| Formula | System | Theory | Remark | ⁶⁷Zn NQCC (C_Q) [MHz] |
|---|---|---|---|---|
| amorphous InGaZnO4 (a-InGaZnO4) | Zn atom (bonded to 4 O; 3.73 Å from the defect) at interstitial H (charge -1; as a hydroxyl; nearest metals Zn at 2.4 Å, Ga at 2.6 Å, In at 2.6 Å, In at 2.9 Å and Zn at 3.2 Å) | HSE06 on r2SCAN geometries | such values missed their lab check; a learned potential made the glass; it may ionize in a larger cell; metals trap two of the electrons, and in HSE06 such forms are almost never as stable as charge +1; includes a lasting rearrangement of the glass | -17.7 |